{"formula": "MnAgIn2Te4", "sg": "No. 121", "case": "biaxial ε∥ = +3%, (001) plane", "xc": "DFT (PBEsol)", "N(E) within ~0.2 eV of EF [states/eV per atom]": 0.353, "degree of spin polarisation around EF [%]": -69.70, "largest on-site spin moment [μ_B]": 3.978, "strain energy per atom [meV per atom]": 5.000, "avg. in-plane stress (+ = tension) [GPa]": 0.794}
{"formula": "CoNiCuAl", "sg": "No. 99", "xc": "vdW-DF-cx", "N(E) within ~0.2 eV of EF [states/eV per atom]": 0.956, "average electron speed at the Fermi level [10⁵ m/s]": 2.323, "degree of spin polarisation around EF [%]": -55.75, "largest on-site spin moment [μ_B]": 1.457}
{"formula": "A15 Nb3Ir", "case": "biaxial ε∥ = +1.2%, (111) plane", "xc": "DFT (PBEsol)", "N(E) within ~0.2 eV of EF [states/eV per atom]": 0.683, "strain energy per atom [meV per atom]": 4.920, "avg. in-plane stress (+ = tension) [GPa]": 3.986}
{"formula": "Co3Cu2Pd2Ni", "sg": "No. 115", "case": "with the lattice vectors of Co3Pt2Pd2Ni", "xc": "DFT (PBEsol)", "N(E) within ~0.2 eV of EF [states/eV per atom]": 1.394, "degree of spin polarisation around EF [%]": -76.73, "largest on-site spin moment [μ_B]": 1.831}
{"formula": "Pd2In3", "sg": "No. 164", "case": "biaxial ε∥ = -2.4%, (0001) plane", "xc": "DFT-LDA", "N(E) within ~0.2 eV of EF [states/eV per atom]": 0.280}
{"formula": "WMn2Zn", "sg": "No. 123", "xc": "r2SCAN-L", "N(E) within ~0.2 eV of EF [states/eV per atom]": 0.765, "average electron speed at the Fermi level [10⁵ m/s]": 2.412, "degree of spin polarisation around EF [%]": -9.12, "largest on-site spin moment [μ_B]": 2.150}
{"formula": "YCu", "sg": "No. 63", "xc": "LDA (VWN)", "N(E) within ~0.2 eV of EF [states/eV per atom]": 0.846, "average electron speed at the Fermi level [10⁵ m/s]": 3.131}
{"formula": "TaW2Ge", "sg": "No. 40", "xc": "vdW-DF-cx", "N(E) within ~0.2 eV of EF [states/eV per atom]": 0.422}
{"formula": "Hf3TiCr2Si4", "sg": "No. 38", "case": "ε = +2% along [100], all other strain components zero", "xc": "r2SCAN+SOC", "N(E) within ~0.2 eV of EF [states/eV per atom]": 0.486}
{"formula": "RhSn", "sg": "No. 62", "xc": "r2SCAN meta-GGA", "N(E) within ~0.2 eV of EF [states/eV per atom]": 0.400}
{"formula": "Ni3Pt4Cu", "sg": "No. 123", "case": "pressurized to 5 GPa", "xc": "HSE06 hybrid DFT", "N(E) within ~0.2 eV of EF [states/eV per atom]": 0.337, "degree of spin polarisation around EF [%]": -30.61, "largest on-site spin moment [μ_B]": 1.311}
{"formula": "Fe4PtNi", "sg": "Cmmm", "case": "+1.6% biaxial strain in the (001) plane", "xc": "WC", "N(E) within ~0.2 eV of EF [states/eV per atom]": 0.984, "degree of spin polarisation around EF [%]": -4.88, "largest on-site spin moment [μ_B]": 2.579}